## tetragonal Au2AgZn (space group P4/mmm)
DFT (LDA) results
remark: without LO-TO splitting
highest-frequency Γ mode without LO–TO splitting: 208 1/cm

## monoclinic ordered Al1.5In0.5S2Se (space group Cm)
SevenNet-0 (machine-learned potential) results
frequency of the lowest Γ-point optical mode (negative values denote imaginary frequencies): 45.00 1/cm

## tetragonal BaSe2S (space group P-421m), -3% uniaxial deformation along [100], cell otherwise fixed
hybrid DFT (HSE06) results
mean NN distance: 2.490 angstrom
shortest S–neighbor distance in the first coordination shell: 2.225 angstrom
longest S–neighbour distance in the first coordination sphere: 2.225 angstrom

## YNb2Ru3 (space group P4/mmm)
PET-OMat-S (machine-learned potential) results
atomic volume: 18 Å^3/atom